Computed values

With r2SCAN, we obtain for C on O's site next to C on Si's site in α-quartz SiO2 [P3221] (charge 0, C1 symmetry, local vibrational mode: the 2nd highest of 3) (remark: its lab check passed, but had no case like this) a harmonic wavenumber ν̃ of 1334 cm-1 and a harmonic frequency with both ¹²C atoms of the defect replaced by ¹³C of 1308 cm-1.

Calculations on the band of the Si-H stretch of SiH2 bonded to C and Si (2 modes per cell) at the reacting site after the step SiH3CH3(g) → SiH2CH3* + H* (at two bonded surface atoms (bare Si and bare Si)) on Si(110) covered with hydrogen except at the reacting site (cell area 1.3 nm²) with r2SCAN+rVV10 (remark: the product may have lower forms) yield an intensity-weighted mean harmonic frequency of 2206 cm-1, an anharmonic wavenumber ν̃_anh (Morse approximation) of 2128 cm-1 and an ω_harm (D in place of H) of 1586 cm-1.